- W$_3$Nb (Cmmm, #65): PET-MAD-S 1.6 (machine-learned potential) lowest q = 0 optical phonon frequency ν$_{opt}$ (minus sign if imaginary) 87.03 cm⁻¹
- GeSi$_2$ (P3m1, #156): DFT-LDA (remark: doubtful: it includes the strain energy of another functional's geometry) E$_{form}$ 0.02 eV atom⁻¹
- Ge2MoCrTe6 (R3), sheet, 1 layer: PBE+D3(BJ) ⟨d$_{NN}$⟩ 2.603 Å, out-of-plane distance between the outermost atoms 3.509 Å, cell parameter a 6.848 Å
- TiNbAl6 (C2/m), neutral Al vacancy (next to 8 Al, 1 Nb and 3 Ti), 24-atom cell, from the pure elements: GGA-PBE formation energy 2.65 eV